{"compound": "MnBi", "space_group": "P4/nmm", "method": "r2SCAN+rVV10", "total magnetic moment per atom [Bohr magnetons per atom]": 2.00, "expt.": "MnBi (low-temperature phase (LTP), P63/mmc): saturation moment per atom = 1.9 μB (low temperature, approximate, magnetometer)"}
{"compound": "MoO₇Si₂", "space_group": "P2₁", "method": "r2SCAN+rVV10", "average volume per atom [Å³ per atom]": 12.8}
{"compound": "Fe₃I₄Te", "space_group": "P2₁3", "method": "r2SCAN+U+rVV10", "average volume per atom [Å³ per atom]": 36.0}
{"compound": "N₃NbSr", "space_group": "Immm", "method": "r2SCAN", "volumetric mass density [g cm⁻³]": 4.27, "cohesive energy [eV/atom]": 5.48}
{"compound": "C₃Ca₄", "space_group": "R3̄", "method": "r2SCAN", "average volume per atom [Å³ per atom]": 25.6}
{"compound": "F₁₅Ni₃Sc", "space_group": "P6₃", "method": "r2SCAN", "average volume per atom [Å³ per atom]": 13.0}
{"compound": "Cd6BeCoCr16S32", "space_group": "P3m1", "method": "r2SCAN", "total magnetic moment per atom [Bohr magnetons per atom]": 0.80}
{"compound": "O₅SnV₂", "space_group": "P2₁/c", "method": "r2SCAN+U+rVV10", "E_form [eV/atom]": -2.29}
{"compound": "CoHf₂O₅", "space_group": "Cmc2₁", "method": "r2SCAN+U", "remark": "the magnetic order is undecided", "largest site-resolved magnetic moment [μ_B]": 2.44, "saturation magnetic polarisation J_s [T]": 0.08, "energy gain of the FM state over the most stable alternative spin configuration [meV per magnetic atom]": -52}
{"compound": "F₈PdZr", "space_group": "P4₂/m", "method": "r2SCAN+rVV10", "total magnetic moment per atom [Bohr magnetons per atom]": 0.00}
{"compound": "LaBiPdS5", "space_group": "Pc", "method": "r2SCAN+rVV10", "total magnetic moment per atom [Bohr magnetons per atom]": 0.00}
{"compound": "La₄N₁₀Ti₄Y", "space_group": "C2/m", "method": "r2SCAN", "average volume per atom [Å³ per atom]": 14.8}
{"compound": "Al₂Co₃FeHfMo", "space_group": "Pmm2", "system": "double counting: fixed, bands: pbesol, kelvin: 600", "method": "PBEsol+DMFT at 600 K with a fixed double counting", "magnetic-ion character at the poorer band edge in DMFT, set to 0 if gapless or if a wide band determines the gap [%]": 0.00}
{"compound": "BaMoS₃", "space_group": "Pm", "method": "r2SCAN", "E_form [eV/atom]": -1.47}
{"compound": "MnO₃Pb₂", "space_group": "Pmmn", "method": "r2SCAN+U+rVV10", "incompressibility [GPa]": 37}
{"compound": "MnNb₈S₈Ta₇", "space_group": "P4mm", "system": "double counting: fixed, bands: pbesol, kelvin: 600", "method": "PBEsol+DMFT at 600 K with a fixed double counting, paramagnetic", "DMFT-calculated electronic gap of the paramagnet [eV]": 0.0, "largest screened local moment along one axis from paramagnetic DMFT [μ_B]": 1.97, "largest DMFT instantaneous local moment m_inst along the spin quantisation axis [μ_B]": 2.68}
{"compound": "HgNi₄O₅", "space_group": "P6₃/mmc", "method": "r2SCAN+U", "total magnetic moment per atom [Bohr magnetons per atom]": 0.00}
{"compound": "D8m Cr₅Si₃ (1 1 0) surface", "method": "r2SCAN", "E_surf [J m-2]": 1.75}
{"compound": "N₅Nb₂SrTi", "space_group": "Immm", "method": "r2SCAN", "average volume per atom [Å³ per atom]": 13.1}
{"compound": "ordered MoFeGe₀.₅Si₀.₅", "space_group": "Pmc2₁", "method": "r2SCAN", "incompressibility [GPa]": 197}
{"compound": "AuGaSiO5", "space_group": "Pmma", "method": "r2SCAN", "E_form [eV/atom]": -1.76}
{"compound": "Al₂Co", "space_group": "Fddd", "method": "r2SCAN", "total magnetic moment per atom [Bohr magnetons per atom]": 0.00}
{"compound": "C₆Si₂TaTi₈Tl", "space_group": "P3̄m1", "method": "r2SCAN", "G-modulus [GPa]": 129.5, "elastic modulus (E) [GPa]": 315}
{"compound": "BaCdFP", "space_group": "P4/nmm", "method": "HSE06", "calculated E_g [eV]": 1.87}